DFT results

* alpha-cristobalite SiO2 (101) surface carrying 4.9 × 10¹⁴ single silanols/cm², band of the O-H stretch of hydrogen-bonded OH bonded to Si (one mode per cell) at the reacting site after the step O-HfI3* + NH3 → O-HfI2(NH2)* + HI (earlier: HfI4 binds at O-H and loses I as HI), 1.6 nm² cell: DFT-PBEsol (remark: such values missed their lab check in r2SCAN+rVV10; another conformer than in r2SCAN+rVV10; the product may have lower forms) wave number (harmonic) 2771 cm⁻¹
* Ge-Ge bond-breaking attack of OH⁻(aq) on the Ge(GeH3)(OH)2-GeH3 cluster model of germanium, 2 further explicit waters, etchant at 1 mol/L, associative path: ωB97M-V/SMD//B3LYP-D4 (remark: this method missed its lab check; ωB97M-V's barriers for Ge and SiGe are far above those from measured etch rates) gas-phase electronic term ΔE‡_gas of the Gibbs energy of activation at 25 °C 41.0 kJ/mol, implicit solvation term in ΔG‡ (25 °C) 28.0 kJ/mol, ΔZPE term of the free-energy barrier ΔG‡ at 25 °C -11.8 kJ/mol, finite-temperature enthalpy correction to the Gibbs free energy barrier (without ZPVE) at 25 °C -4.0 kJ/mol, ΔG‡ − ΔH‡ at 25 °C (entropic term, −TΔS‡) 8.8 kJ/mol